Calculated properties

NdVGe3 [P63/mmc] was studied in DFT-r2SCAN, where its formation enthalpy equals -0.57 eV/atom. Within r²SCAN+rVV10, Ti2MnNa2Te6 [#12] is found to have a m(Mn) of 4.27 μB and a m(Ti) of 0.34 μB.